Simulation summary

Al(MeCp) adsorbed on Al-terminated D023-ZrAl3(110) by rev-vdW-DF2 -> minimum bond length from adsorbed-species aluminum to surface zirconium 2.72 angstrom, d_min(Al_ads-Al_surf) 3.00 angstrom, largest Al-C bond length inside the adsorbate 2.31 angstrom, length of the longest C-C bond within the adsorbed species 1.50 angstrom